Calculated properties

When a Mg-for-Hf substitution adjacent to an Y-for-Hf substitution (Mg_{Hf}–Y_{Hf}) in monoclinic HfO2 (charge 0, spin 1/2, about C1 symmetry, nucleus: Y with 7 O at 2.16 to 2.39 Å, part of the defect, 3.23 Å from the atom with the most spin) is calculated with PBEsol on HSE06 geometries, the net unpaired spin inside the atomic Voronoi polyhedron is 0.004 electrons.
When interstitial-type O defect near the boundary of a SiO2 layer on Si3N4 (site in a-Si3N4 at 1.4 Å from interface no. 2, coordinated by 2 Si in the +2 state and by 2 Si in the -2 state) is calculated with hybrid DFT (HSE06) (remark: one site in one model; its depth differs with its charge; this method missed its lab check), the disproportionation energy U_eff for 2 D^q → D^(q+1) + D^(q−1), q = -1 is -1.60 eV.
We ran r2SCAN+rVV10 on AlN (wurtzite), Sr content 4.17% and Zr content 4.17% of cation sites (zero stress, one Al44Sr2Zr2N48 SQS supercell, best unconstrained minimum-energy path found for switching 48 f.u.) (remark: not checked against measurements) and found that its switching barrier Eb is 77.3 meV per formula unit.
When the HCOOH* → HCOO* + H* step on the (10-15) facet of Ru precovered with 1.2 DMBD per nm² (1.69 nm² cell, dmbd: 2,3-dimethylbutadiene) is calculated with rev-vdW-DF2 (remark: this method missed its lab check on clean surfaces' barriers), the Ea of the reverse step, with the products adsorbed apart as the reference is 1.75 eV.
When gaseous MnCp(CO)2(CNMe) (name: dicarbonyl(cyclopentadienyl)(methyl isocyanide)manganese) is calculated with G0W0@ωB97X-D3(BJ)//ωB97X-D3(BJ) (remark: not checked against measurements), the binding energy of occupied level 7, counted from the highest, with levels of like energy grouped is 13.1 eV, the binding energy of occupied level 8, counted from the highest, with levels of like energy grouped is 13.3 eV, the binding energy of occupied level 9, counted from the highest, with levels of like energy grouped is 13.8 eV, the binding energy of occupied level 10, counted from the highest, with levels of like energy grouped is 13.9 eV, the binding energy of occupied level 11, counted from the highest, with levels of like energy grouped is 14.6 eV and the binding energy of occupied level 12, counted from the highest, with levels of like energy grouped is 14.8 eV.
When a Ga atom (bonded to 5 O at 1.84 to 1.99 Å) in amorphous In-Ga-Zn-O (In:Ga:Zn = 5:1:3) (quenched structure 5, no defects) is calculated with r2SCAN with semicore states (remark: such values missed their lab check; a learned potential made the glass; the sign means little, as η is near 1), the ⁷¹Ga NMR quadrupolar coupling parameter C_Q is -11.7 MHz.
We ran r2SCAN on HSE06 geometries on a Co-for-Y substitution (Co_{Y}) in bixbyite Y2O3 (charge -2, spin 1, on the Y site with 6 O at a mean 2.28 Å, about C1 symmetry, nucleus: Co with 3 O at 2.01 to 2.09 Å, part of the defect and with the most spin) (remark: not checked against measurements) and found that its CQ(⁵⁹Co) is 68.4 MHz.
We ran HSE06 on r2SCAN geometries on an O atom (bonded to 2 In and 2 Zn; 3.74 Å from the defect) at interstitial H (charge +1; as a hydroxyl; nearest metals Zn at 2.5 Å, Zn at 2.5 Å, Zn at 2.5 Å, In at 2.7 Å and In at 2.8 Å) in a-InZnO (In:Zn = 1:1) (remark: such values missed their lab check; a learned potential made the glass; includes a lasting rearrangement of the glass; the sign means little, as η is near 1) and found that its ¹⁷O quadrupolar coupling constant C_Q is 3.22 MHz.
We ran DFT (r2SCAN) on SiC (space group F-43m) (under uniaxial tension along [221], all other stress components relaxed) and found that its strain energy at 1% tensile strain is 1.7 meV atom⁻¹, its strain energy at 2.5% tensile strain is 10.2 meV atom⁻¹, its strain energy at 5% tensile strain is 39.1 meV atom⁻¹, its strain energy at 7.5% tensile strain is 83.8 meV atom⁻¹, its strain energy at 10% tensile strain is 141.5 meV atom⁻¹ and its strain energy at 12.5% tensile strain is 209.2 meV atom⁻¹.
We ran DFT (r2SCAN) on W5Si3 (space group I4/mcm) (W5Si3 structure, under uniaxial tensile stress along [001]) (remark: past the first instability in r2SCAN) and found that its ΔV/V0 at 7.5% tensile strain is 3.8 %, its ΔV/V0 at 10% tensile strain is 5.2 %, its ΔV/V0 at 12.5% tensile strain is 6.5 %, its ΔV/V0 at 15% tensile strain is 7.7 %, its ΔV/V0 at 17.5% tensile strain is 9.2 % and its ΔV/V0 at 20% tensile strain is 10.6 %.
When an isolated Ni atom dissolved in borosilicate glass (B/Si = 4/15) (midgap Fermi level) is calculated with DD-PBE0 on r2SCAN geometries (remark: not checked against measurements; the glass is a bond-switching model), the equilibrium charge state is 1 e.
When an O atom (bonded to 2 Al at 1.85 to 1.93 Å and 2 Ga at 2.09 to 2.23 Å; 2.7 Å from the defect's centre; 1.2 Å into the amorphous Al2O3 from the interface) at interstitial H (charge +1; 0.1 Å into the amorphous Al2O3 from the interface) in a stack of β-Ga2O3(-201) capped with amorphous Al2O3 is calculated with hybrid DFT (HSE06) (remark: one small model of the interface; the glass has partly ordered), the ground-state intrinsic atomic orbital (IAO) charge on the oxygen atom is -0.81 e.
When an O atom (bonded to 1 Ga and 2 Zn; 3.47 Å from the defect) at an O vacancy with one H 4.0 Å away (charge -1; as H on metal; the missing O was bonded to 2 Ga and 2 Zn; the metals nearest to the vacant site are Ga at 1.3 Å, Zn at 1.8 Å, Zn at 2.0 Å, Zn at 3.1 Å and Ga at 3.6 Å) in amorphous In-Ga-Zn-O (In:Ga:Zn = 1:3:6) is calculated with DFT (r2SCAN) (remark: such values missed their lab check; a learned potential made the glass; metals trap two of the electrons, and in HSE06 such forms are almost never as stable as charge +1; includes a lasting rearrangement of the glass; the sign means little, as η is near 1), the ¹⁷O quadrupolar coupling constant C_Q is 3.85 MHz and the quadrupole asymmetry parameter η is 0.90.
We ran r2SCAN+rVV10//rev-vdW-DF2 on CH3CH2OH(ads) → CH3CHOH(ads) + H(ads) on acetylacetonate-covered Ir(111) (3.1 ligands/nm²) (1.61 nm² cell, acac: acetylacetonate) (remark: the same calculation in rev-vdW-DF2 missed its lab check on clean surfaces' barriers; the layer has a lower arrangement that the search missed; the search may have missed a lower arrangement of the layer) and found that its activation energy from the adsorbed reactant is 0.95 eV and its transition-state energy referenced to the vapour-phase reactant is 0.23 eV.
We ran PBEsol ΔSCF on HSE06 geometries on an O atom (bonded to 2 Si at 1.61 to 1.62 Å with an angle of 122°; 3.4 Å from the defect's centre; 1.7 Å into the amorphous SiO2 from the interface) at interstitial H (charge -1; 3.8 Å into the amorphous SiO2 from the interface) in a stack of amorphous Al2O3 on amorphous SiO2 (remark: atoms' shifts narrowly missed their lab check; one small model of the interface; atoms move off their sites; includes this model's interface dipole) and found that its core-hole relaxation contribution to the O 1s chemical shift vs. the defect-free a-Al2O3 interior average is 0.52 eV.
We ran harmonic transition-state theory on optB88-vdW//rev-vdW-DF2 on the reaction P(CH3)3* → P(CH3)2* + CH3* on Al/Cu-terminated θ-CuAl2(101) (remark: the same calculation in rev-vdW-DF2 missed its lab check on barriers) and found that its log10 k_fwd (s⁻¹) at 200 °C is -6.0, its log10 k_fwd (s⁻¹) at 300 °C is -2.7, its log10 k_fwd (s⁻¹) at 400 °C is -0.4, its log10 of the site-normalized backward rate constant in s⁻¹ at unit coverages, 300 °C is -5.0 and its log10 of the reactive sticking coefficient at 300 °C is -9.2.
When the band of the B-O stretch of OH bonded to B and Hf (mixed with the Si-O stretch of O bonded to B and Si; one mode per cell) at the reacting site after the step B-O-H* + HfCl4 → B-O-HfCl3* + HCl (earlier: BCl3 binds at O-H and loses Cl as HCl, then H2O replaces the grafted group's Cl with OH, releasing HCl (twice)) on α-cristobalite SiO2(101) with a single-silanol density of 4.9 nm⁻² (A_cell = 1.6 nm²) is calculated with DFT (PBEsol) (remark: not checked against measurements; the product may have lower forms; rough, from few k-points), the in-plane IR intensity per cell (x + y) is 59 km/mol.
When an In atom (bonded to 5 O; 3.94 Å from the defect) at an O vacancy (charge +2; the missing O was bonded to 1 In, 1 Ga and 2 Zn; nearest metals Ga at 2.0 Å, Zn at 2.1 Å, Zn at 2.5 Å, In at 2.7 Å and Ga at 3.5 Å) in amorphous In-Ga-Zn-O (In:Ga:Zn = 1:3:2) is calculated with HSE06 on r2SCAN geometries (remark: such values missed their lab check, which had only other elements; a learned potential made the glass; includes a lasting rearrangement of the glass), the ¹¹⁵In quadrupole coupling C_Q (eQV_zz/h) is 213 MHz.
We ran optB86b-vdW on r2SCAN geometries on a Fe-for-N substitution (Fe_{N}) in HfN (space group Fm-3m) (remark: not checked against measurements) and found that its heat of solution of iron (references: bulk Fe, N2) is 6.05 eV.
When Mo at the Σ5 (310)[001] symmetric tilt grain boundary in bcc W (one solute atom per 0.79 nm²) is calculated with DFT (r2SCAN) (remark: not checked against measurements), the free-surface segregation energy, ΔE_seg^FS, relative to substitutional solute in bulk W, for the lowest-energy site on either fracture surface (negative = segregation favored) is -0.44 eV.
When a N-for-O substitution adjacent to a N-for-O substitution (N_{O}–N_{O}) in InGaZnO4 (space group P2/m) (Ga and Zn ordered in rows, charge +1, spin 1/2, on the O site with 2 Ga and 2 Zn at a mean 1.99 Å and the O site with 2 Ga and 2 Zn at a mean 1.99 Å, about C2h symmetry, nucleus: N with 1 N at 1.39 Å, 1 Ga at 1.85 Å and 2 Zn at 2.27 to 2.29 Å, part of the defect and with the most spin, mean of 2 alike) is calculated with DD-PBE0 on HSE06 geometries, the isotropic hyperfine parameter A_iso of ¹⁴N is 16.4 MHz, the dipolar hyperfine coupling T of ¹⁴N (A∥ = A_iso + 2T) is 21.5 MHz and the net unpaired spin inside the atomic Voronoi polyhedron is 0.414 electrons.
We ran RPBE//r2SCAN+rVV10 on the reaction GaCl3(g) → GaCl2* + Cl* (dissociative adsorption; GaCl2 goes to the As atom and Cl to the Ga atom) at two bonded surface atoms (bare Ga and bare As) on clean GaAs(110) surface (lateral cell area of 1.35 nm²) (remark: r2SCAN+rVV10 missed its lab check on barriers) and found that its Ea (relative to the adsorbed state) is 0.60 eV, its transition-state energy relative to the separated reactants is -0.37 eV and its reverse barrier height Eb,rev is 0.03 eV.
When the gas-phase ZrF4 + SiHCl3 silylation product complex before separation into Zr(SiCl3)F3 and HF (in the singlet electronic state) is calculated with r2SCAN-D4//ωB97X-D3(BJ) (remark: not checked against measurements), the enthalpy change from the free reactants at 298 K is 153.4 kJ mol⁻¹.
We ran dielectric-dependent range-separated hybrid r2SCAN on an adatom of Cl on free-standing monolayer ZrNCl (β) (remark: a further charge may be stable) and found that its upper end of the range of stable charges is 0.00 e and its minimum stable charge state is -1 e.
When an O-vacancy complex with 2 N in place of 2 neighboring O, near the interface between amorphous SiO2 and the amorphous InGaZnO4 beneath it (d_int = 3.3 Å (in a-InGaZnO4, from interface #1)) is calculated with hybrid DFT (HSE06) (remark: one site in one model), the integrated spin density in charge state 0 is 0.00 Bohr magnetons.
We ran ωB97M-V//r2SCAN+rVV10 on the reaction Mg* + 2 Cl* + SMe2(g) → Mg vacancy + MgCl2(SMe2)(g) at a top Mg atom (originally bonded to 5 Cl) on MgCl2 (10-14) (A = 1.56 nm² per surface cell) (remark: not checked against measurements) and found that its ΔE_rxn per atom removed (overall reaction) is 2.42 eV.
We ran LAK on r2SCAN geometries on an O atom (bonded to 1 In, 1 Ga and 2 Zn; 2.91 Å from the defect) at interstitial H (charge -1; as a hydroxyl; nearest metals Ga at 2.4 Å, Ga at 2.5 Å, In at 2.6 Å, In at 2.7 Å and Zn at 3.2 Å) in amorphous In-Ga-Zn-O (In:Ga:Zn = 3:1:2) (remark: such values missed their lab check; a learned potential made the glass; it may ionize in a larger cell; metals trap two of the electrons, and in HSE06 such forms are almost never as stable as charge +1; the sign means little, as η is near 1) and found that its ¹⁷O quadrupolar coupling constant C_Q is -3.19 MHz.
We ran RPBE on r2SCAN geometries on substitutional Pt on the Mo site in amorphous Mo2C (site average) (remark: not checked against measurements; a learned potential made the glass) and found that its E_f of the substitutional defect relative to bulk Pt and bulk Mo is 0.27 eV.
When ZnO (space group P6_3mc) doped with 5.9×10²⁰ cm⁻³ of Sc replacing 1.39% of the Zn atoms (periodic dopants in charge state q = 0, undoped lattice parameters from r2SCAN, w/o SOC) is calculated with LAK on r2SCAN geometries (remark: not checked against measurements), the v_doped/v_undoped (band velocity at the Fermi surface, supercell folding corrected) is 0.99, the spectral weight of the unfolded band at the Fermi surface is 99 %, the fraction of the band's weight on scandium at the Fermi surface is 0.6 % and the projected weight of the undoped band on the atom to be replaced, at the Fermi surface is 0.7 %.
When the reaction O-H* + SnMe(NMe2)3 → O-SnMe(NMe2)2* + HNMe2 (first ligand exchange) on hydroxylated α-Al2O3(0001), with 15.3 bridging OH per nm² (1.37 nm² cell) is calculated with RPBE//r2SCAN+rVV10 (remark: not checked against measurements; includes a rearrangement after desorption; other bonds change too), the energy required to desorb the gaseous product is -1.54 eV.
When the reaction Se-Se + H2 → Se-H + H-Se of one molecule with one Se-Se bond in amorphous As2Se3 network (via the lowest-energy TS located among the bonds studied) is calculated with r2SCAN on r2SCAN+rVV10 geometries (remark: barely checked against measurements; a learned potential made the glass; probably about 0.2 eV too low, to judge by coupled cluster on molecules), the ETS − E(lowest state of the molecule beside the bond) is 1.27 eV.
We ran DFT (r2SCAN) on an O atom (bonded to 3 Ga; 2.44 Å from the defect) at interstitial H (charge -1; as H on metal; nearest metals Ga at 1.6 Å, Ga at 2.0 Å, Ga at 2.9 Å, Ga at 3.0 Å and In at 3.1 Å) in a-InGaO (In:Ga = 1:2) (remark: not checked against measurements; a learned potential made the glass; usually not the lowest form at this charge; without the cell's charged background, about 0.2 eV higher per unit of positive charge; with the core hole its sign may differ) and found that its ΔEB(O 1s, initial state) with respect to the pristine-film O average is 0.03 eV and its O 1s BE shift (initial state only, same atom, defective minus pristine) is -0.56 eV.